According to PBEsol + Landauer transport, Ni at the Σ11 (113)[1$\bar{1}$0] STGB in fcc Rh (substitutional solute on the Rh site, 1.19 atoms nm⁻²) (remark: the same calculation in r2SCAN missed its lab check on pure metals' clean boundaries; what a magnetic solute adds depends strongly on the functional; the functionals differ on the solute's moment; may not be converged; its magnetic state is unsure) has a Δγ$_{GB}$ (specific resistance change from the clean GB) of 0.016 fΩ m², an AR of 0.217 fΩ m², a mean electron reflection probability of 33.7 % and a specific Landauer conductance (per unit area) of 1.556 ×10¹⁵ S/m².